* Zr2Sn intermetallic (space group I4/mcm, No. 140): HISS average DOS within approximately ±0.2 eV of the Fermi level 0.271 states/eV per atom
* yttrium rhodium silicide (Y2Rh3Si) (space group P63/mmc, No. 194), (10-10)-oriented surface, 4.7 Å film: DFT (PBEsol) average DOS within approximately ±0.2 eV of the Fermi level 0.904 states/eV per atom
* tantalum nickel germanide (TaNiGe) (space group Pnma, No. 62), (100)-oriented surface, 6.2 Å film: hybrid DFT (HSE06) average DOS within approximately ±0.2 eV of the Fermi level 0.723 states/eV per atom
* La3Pt2In3 (space group P-62m), (10-10) surface, 6.7 Å film: hybrid DFT (HSE06) (remark: doubtful) average DOS within approximately ±0.2 eV of the Fermi level 0.560 states/eV per atom
* PtAu3 intermetallic (space group I4/mmm, No. 139), (100)-oriented surface, 10.3 Å film: hybrid DFT (HSE06) (remark: doubtful) average DOS within approximately ±0.2 eV of the Fermi level 0.205 states/eV per atom
* MnFe2Co2 intermetallic (space group Fmmm, No. 69): DFT (r2SCAN) average DOS within approximately ±0.2 eV of the Fermi level 0.621 states/eV per atom, spin polarization P close to the Fermi level -52.47 %, maximum local spin moment 3.534 μ_B
* Y3Ni2CuAl3 intermetallic, (10-10) film, about 12 Å thick (on the ordered crystal's own axes), with Sc for the outermost Y: DFT (PBEsol) average DOS within approximately ±0.2 eV of the Fermi level 0.807 states/eV per atom
* AuAg4 intermetallic, (110) film, about 9 Å thick ({210} on the underlying cubic axes), with Cu for the outermost Ag: hybrid DFT (HSE06) (remark: doubtful) average DOS within approximately ±0.2 eV of the Fermi level 0.250 states/eV per atom
* Sc2Pd2Ge3 (space group Cmcm), (010) surface, 8.8 Å film: DFT (PBEsol) average DOS within approximately ±0.2 eV of the Fermi level 0.585 states/eV per atom
* CeSb (space group Fm-3m), (001) surface, 9.4 Å film: DFT (PBEsol) average DOS within approximately ±0.2 eV of the Fermi level 4.630 states/eV per atom, spin polarization P close to the Fermi level 90.49 %, maximum local spin moment 0.797 μ_B
* NiAs-type aluminium phosphide (space group P63/mmc, No. 194): r2SCAN+rVV10 average DOS within approximately ±0.2 eV of the Fermi level 0.121 states/eV per atom
* TaRh4Al5 (space group P4/mmm): optB88-vdW average DOS within approximately ±0.2 eV of the Fermi level 0.308 states/eV per atom
* La3Cu2Zn (space group P4/mmm): DFT (r2SCAN) average DOS within approximately ±0.2 eV of the Fermi level 0.878 states/eV per atom
* NbWMo2 intermetallic (space group F-43m, No. 216), (110)-oriented surface, 6.7 Å film: r2SCAN+SOC average DOS within approximately ±0.2 eV of the Fermi level 1.022 states/eV per atom
* Ti2Ni2Zn3 intermetallic (space group R-3m, No. 166), (10-11)-oriented surface, 10.7 Å film: vdW-DF2 average DOS within approximately ±0.2 eV of the Fermi level 0.694 states/eV per atom
* Sr5MgIn4 intermetallic (space group P4/mmm, No. 123), (110)-oriented surface, 5.7 Å film: DFT (PBEsol) average DOS within approximately ±0.2 eV of the Fermi level 0.957 states/eV per atom
* Pd6BBi2(111) (space group Fm-3m, No. 225), 4.8 Å film: vdW-DF (remark: doubtful) average DOS within approximately ±0.2 eV of the Fermi level 0.634 states/eV per atom
* hafnium cobalt silicide (HfCoSi) (space group Pnma, No. 62), (010)-oriented surface, 5.7 Å film: hybrid DFT (HSE06) average DOS within approximately ±0.2 eV of the Fermi level 0.390 states/eV per atom
* TiHg intermetallic, (101) film, about 14 Å thick, with Cd for the outermost Hg: DFT (PBEsol) (remark: doubtful) average DOS within approximately ±0.2 eV of the Fermi level 1.071 states/eV per atom, spin polarization P close to the Fermi level 9.73 %, maximum local spin moment 1.041 μ_B
* WCr3 intermetallic, (110) film, about 8 Å thick: DFT (LDA) average DOS within approximately ±0.2 eV of the Fermi level 1.042 states/eV per atom
* yttrium gallium antimonide (Y6GaSb2) (space group P-62m, No. 189), (10-10)-oriented surface, 14.1 Å film: DFT (PBEsol) average DOS within approximately ±0.2 eV of the Fermi level 1.304 states/eV per atom
* Pt3Ga intermetallic (space group I4/mcm, No. 140), (101)-oriented surface, 6.7 Å film: DFT (r2SCAN) average DOS within approximately ±0.2 eV of the Fermi level 0.795 states/eV per atom
* iron aluminum silicide (Fe3Al2Si) (space group P63/mmc, No. 194), (10-10)-oriented surface, 12.4 Å film: DFT (PBEsol) average DOS within approximately ±0.2 eV of the Fermi level 0.653 states/eV per atom, spin polarization P close to the Fermi level -43.03 %, maximum local spin moment 2.053 μ_B
* LaPdAuSn2 intermetallic (space group P4/nmm, No. 129), (100)-oriented surface, 4.6 Å film: DFT (PBEsol) average DOS within approximately ±0.2 eV of the Fermi level 0.805 states/eV per atom